Simulation summary

gas-phase conversion of GeH3OCH3 to GeH2(OCH3)2 via protonolysis by CH3OH with release of H2
functional: ωB97X-D3(BJ)
ΔS_r(T = 298 K, P = 1 bar): -45.5 J/(mol K)
zero-point vibrational energy contribution to the heat of reaction: -16.7 kJ mol⁻¹

CH3 on Si-terminated C54 TiSi2(111) with preadsorbed C6H6 (1.7 nm⁻²), 1.82 nm² cell
functional: optB88-vdW//rev-vdW-DF2
remark: the same calculation in rev-vdW-DF2 missed its lab check on clean surfaces
adsorption energy ΔE_ads (exothermic negative): -2.11 eV